First-principles data

crystal & space group & case & method & remark & fluorine adsorption energy ΔE_ads per adatom (referenced to ½ F₂, negative if favorable, without zero-point correction) [eV] \\
\hline
orthorhombic NiSi & Pnma & unsupported (010) film with a thickness of 1.84 nm, made, 11 atomic planes, ordered array of 3.5 F adatoms per nm² on the upper surface & RPBE on rescaled r²SCAN geometries & not checked against measurements & -4.04 \\
Mo & Im-3m & free-standing 0.67 nm thick (110) film, 3 atomic layers, with 7.1 F atoms/nm² adsorbed in an ordered layer on the top face & RPBE on rescaled r²SCAN geometries & not checked against measurements & -3.83 \\